First-principles data

rev-vdW-DF2 run on rock-salt boron nitride finished: total-energy difference E − E_P63/mmc = 1742 meV/atom
revPBE run on WC-type hafnium(III) nitride (remark: doubtful: it includes the strain energy of another functional's geometry) finished: total-energy difference E − E_P63/mmc = 356.8 meV/atom
r2SCAN run on magnesium monoxide (MgO) in Pm3̄n, no. 223 (remark: doubtful: it includes the strain energy of another functional's geometry) finished: total-energy difference E − E_P63/mmc = 139.2 meV/atom